Computed values

rhombohedral MoSTe (space group R3m), under biaxial strain of +3% in the (0001) plane, other dimensions fixed by DFT (LDA) => wavenumber of the lowest-lying optical phonon at the Brillouin zone centre (negative if imaginary) 161.4 cm⁻¹
monoclinic Ti₂SiGe (space group P2/m), uniaxial [100] strain of -3.6%, laterally clamped by DFT-PBE => wavenumber of the lowest-lying optical phonon at the Brillouin zone centre (negative if imaginary) 97.83 cm⁻¹
orthorhombic YTaO₄ (space group Cmmm) by SevenNet-l3i5 (machine-learned potential) => wavenumber of the lowest-lying optical phonon at the Brillouin zone centre (negative if imaginary) -132.7 cm⁻¹
Ge2SeSO6 (space group Pm) by SevenNet-l3i5 (machine-learned potential) (remark: doubtful: it relaxed to a cell whose proportions differ from the given one's by over 8%) => wavenumber of the lowest-lying optical phonon at the Brillouin zone centre (negative if imaginary) 44.67 cm⁻¹
PbHgSe₂, freestanding sheet by DFT-r2SCAN => wavenumber of the lowest-lying optical phonon at the Brillouin zone centre (negative if imaginary) 11.14 cm⁻¹
rhombohedral Ag₄Rh₂HgSi (space group R3m) by PET-OMAD-S (machine-learned potential) => wavenumber of the lowest-lying optical phonon at the Brillouin zone centre (negative if imaginary) 56.56 cm⁻¹
trigonal CdHgSSe (space group P3m1), uniaxial strain ε = +1.6% along [0001] by DFT-r2SCAN => wavenumber of the lowest-lying optical phonon at the Brillouin zone centre (negative if imaginary) 26.46 cm⁻¹
hcp Ru, (101̄0) in-plane biaxial strain of -3% by GFN1-xTB (tight binding) => wavenumber of the lowest-lying optical phonon at the Brillouin zone centre (negative if imaginary) 174.2 cm⁻¹
h-BN (space group P6₃/mmc), uniaxial strain ε = +0.8% along [11̄00] by GFN1-xTB (tight binding) => wavenumber of the lowest-lying optical phonon at the Brillouin zone centre (negative if imaginary) 18.54 cm⁻¹
CuAlTe2 (space group I-42d), +2.4% uniaxial strain along [110], other dimensions held by SevenNet-l3i5 (machine-learned potential) => wavenumber of the lowest-lying optical phonon at the Brillouin zone centre (negative if imaginary) 58.44 cm⁻¹
cubic Ca₃Cd (space group Fm3̄m) by PET-OMat-S (machine-learned potential) => wavenumber of the lowest-lying optical phonon at the Brillouin zone centre (negative if imaginary) 55.16 cm⁻¹
rhombohedral NaPSSe (space group R3m) by PET-OMAD-S+D3(BJ) (machine-learned potential) => wavenumber of the lowest-lying optical phonon at the Brillouin zone centre (negative if imaginary) 80.46 cm⁻¹
tetragonal LaPdAl₃ (space group I4mm) by PET-MAD-S 1.6 (machine-learned potential) => wavenumber of the lowest-lying optical phonon at the Brillouin zone centre (negative if imaginary) 88.28 cm⁻¹
trigonal Al₃NP₂ (space group P3m1), in the Ga₃NP₂ lattice by PET-OMat-S (machine-learned potential) => wavenumber of the lowest-lying optical phonon at the Brillouin zone centre (negative if imaginary) 94.66 cm⁻¹
tetragonal Pb₂HfTiO₆ (space group P4mm) by MACE-MPA-0 (machine-learned potential) => wavenumber of the lowest-lying optical phonon at the Brillouin zone centre (negative if imaginary) 18.22 cm⁻¹
monoclinic Li₂CuTeS₃I (space group Cm) by PET-MAD-S 1.6 (machine-learned potential) => wavenumber of the lowest-lying optical phonon at the Brillouin zone centre (negative if imaginary) 69.07 cm⁻¹